{"compound": "Sr2RuFeO6", "space_group": "C2/m", "system": "neutral Fe vacancy, 40-atom cell", "method": "PBEsol+DMFT", "largest screened d-shell local moment in the paramagnetic phase [μB]": 4.307, "instantaneous d-shell moment (maximum over sites) [μB]": 4.394}